First-principles data

Bi2ScAlO6 [R3]
functional: PET-OMAD-S (machine-learned potential)
Hill-averaged shear modulus G_H: 56.75 GPa
Hill-averaged Young's modulus: 146.8 GPa
max. Γ phonon freq. (computed cell): 684.8 1/cm
energy of mixing ΔE_mix (reference states: BiAlO₃ and BiScO₃, both in space group R3c): 6.993 meV atom⁻¹
polycrystalline Poisson's ratio ν (Hill average): 0.294
polycrystalline longitudinal sound velocity: 4.942 km s⁻¹

Ru₃Ti₅ [No. 123]
functional: MACE-MPA-0 (machine-learned potential)
Hill-averaged shear modulus G_H: 83.20 GPa
Hill-averaged Young's modulus: 217.7 GPa
C11: 357.8 GPa
C12: 94.62 GPa
C13: 112.3 GPa
C33: 349.2 GPa

Ge₃Si₆C [No. 8]
functional: GFN1-xTB (tight binding)
Hill-averaged shear modulus G_H: 40.49 GPa
Hill-averaged Young's modulus: 105.4 GPa
polycrystalline Poisson's ratio ν (Hill average): 0.302
empirically predicted hardness H_V: 6.114 GPa
polycrystalline longitudinal sound velocity: 6.645 km s⁻¹

NiSrCl₆ [No. 166]
functional: LDA
Hill-averaged shear modulus G_H: 16.30 GPa
Hill-averaged Young's modulus: 42.77 GPa
C11: 43.66 GPa
C12: 24.80 GPa
C13: 35.41 GPa
C33: 96.51 GPa

SnAlAu₂Sr [No. 44]
functional: PET-OMat-S (machine-learned potential)
Hill-averaged shear modulus G_H: 19.90 GPa
Hill-averaged Young's modulus: 53.63 GPa
polycrystalline Poisson's ratio ν (Hill average): 0.348
polycrystalline longitudinal sound velocity: 3.123 km s⁻¹
speed of sound (shear waves, polycrystal): 1.509 km s⁻¹
Debye characteristic temperature from elastic data: 175.4 K

ordered InP₀.₅Sb₀.₅ [No. 122]
functional: PBEsol
Hill-averaged shear modulus G_H: 25.52 GPa
Hill-averaged Young's modulus: 65.97 GPa
C11: 75.91 GPa
C12: 41.31 GPa
C13: 41.97 GPa
C33: 74.41 GPa

CaSc2In3 [P4/mmm]
functional: PET-MAD-S 1.6 (machine-learned potential)
Hill-averaged shear modulus G_H: 22.15 GPa
Hill-averaged Young's modulus: 58.39 GPa
C11: 62.48 GPa
C12: 49.77 GPa
C13: 47.45 GPa
C33: 67.73 GPa

MgSn4Se5 [R-3m]
functional: PET-OMat-S (machine-learned potential)
Hill-averaged shear modulus G_H: 22.95 GPa
Hill-averaged Young's modulus: 59.60 GPa
C11: 73.78 GPa
C12: 29.72 GPa
C13: 40.96 GPa
C33: 73.84 GPa